{"compound": "Ge(100)-(2×1) with one SH and one H per dimer, all SH on the same side of the dimer row", "system": "reaction S-H* + Hf(NMe2)4 → S-Hf(NMe2)3* + HNMe2 (first ligand exchange), cell cross-section 1.28 nm² parallel to the surface", "method": "rev-vdW-DF2//r²SCAN+rVV10", "remark": "not checked against measurements; the reference surface relaxed to a lower form", "reactant adsorption energy (negative if bound) [eV]": -0.60, "reaction energy after desorption of the gaseous product, relative to the separated reactants [eV]": -1.01, "reaction energy ΔE, separated reactants → adsorbed products (before desorption) [eV]": -1.38, "energy of desorption of the gaseous product [eV]": 0.37}
{"compound": "(2×1)-reconstructed Si0.5Ge0.5(100) surface with each dimer atom capped by a single hydrogen atom", "system": "reaction Si-H* + SiH(NMe2)3 → Si-SiH(NMe2)2* + HNMe2 (ligand exchange on a hydrogen-ended surface), cell cross-section 1.22 nm² parallel to the surface", "method": "r²SCAN+rVV10", "remark": "not checked against measurements; one random arrangement of the alloy", "reactant adsorption energy (negative if bound) [eV]": -0.58, "reaction energy after desorption of the gaseous product, relative to the separated reactants [eV]": 0.12, "reaction energy ΔE, separated reactants → adsorbed products (before desorption) [eV]": 0.26}
{"compound": "otherwise clean (10-10)-oriented Al0.25Ga0.75N surface", "system": "reaction NH3(g) + CH3* → NH2* + CH4(g) (exchange with a surface group; the molecule's H atom bonds to the surface group's C atom, and the rest of the molecule stays on the surface) at a surface Ga atom, neighbouring N site occupied by H, cell area 1.29 nm²", "method": "rev-vdW-DF2//r²SCAN+rVV10", "remark": "not checked against measurements; one random arrangement of the alloy", "reactant adsorption energy (negative if bound) [eV]": -1.53, "reaction energy after desorption of the gaseous product, relative to the separated reactants [eV]": -0.43, "reaction energy ΔE, separated reactants → adsorbed products (before desorption) [eV]": -0.63, "energy of desorption of the gaseous product [eV]": 0.20}
{"compound": "adsorbate-free c(4×4)β GaAs(001)", "system": "reaction H2S(g) → SH* + H* (dissociative adsorption) at the two atoms of one dimer (bare As and bare As), dimer located midway along its block, lateral cell area 1.28 nm²", "method": "rev-vdW-DF2//r²SCAN+rVV10", "remark": "not checked against measurements", "reactant adsorption energy (negative if bound) [eV]": -0.19, "E_rxn (product vs. separated reactants) [eV]": 0.80}